DFT results

monoclinic TiNb<sub>4</sub> (100) surface in C2/m, 6.7 Å film
functional: DFT (r2SCAN)
mean NN distance: 2.729 Å
slab thickness d between the centres of the outermost atoms: 5.059 Å
shortest interatomic distance: 2.721 Å